DFT results

PBE gives LiBS2 (space group R3m) a volume of 15 Å³ per atom.

PET-OMat-S (machine-learned potential) gives CrAl₅ (space group R3̄c, No. 167) a shear modulus (Hill average) of 66.26 GPa, a Young's modulus (Hill average) of 161.4 GPa, an elastic constant C11 of 169.4 GPa, an elastic constant C12 of 40.98 GPa, an elastic constant C13 of 64.45 GPa and an elastic constant C33 of 185.5 GPa.

WC gives LuSbO₄ (space group P2₁2₁2, No. 18) an electron effective mass of 0.33 electron masses.

HSE06 predicts that Li₂VNbO₆ (space group Amm2, No. 38) (at the lattice parameters of Li₂TaNbO₆) has a calculated smallest direct gap of 3.755 eV.

PBE gives wurtzite CdSe (space group P6₃mc, No. 186) ([112̄0] axis strained uniaxially by +3%) (remark: without LO-TO splitting) a highest zone-center phonon of 173 cm⁻¹.

HSE06@PBE predicts that ZnSiSe₃ (space group Cm, No. 8) (at p = 1.5 GPa) has a calculated band gap of 1.1 eV.

LDA gives Ta₂NbN₃ (space group Cm, No. 8) (ε_biax = -1.6% in the (001) plane) an energy relative to the unstrained cell of 13.88 meV/atom and a mean in-plane stress, positive in tension of -13.66 GPa.

PET-OMAD-S (machine-learned potential) gives HgCd₄S₄Se (space group I4̄m2, No. 119) a lowest optical phonon at the zone centre (negative if imaginary) of 28.82 cm⁻¹.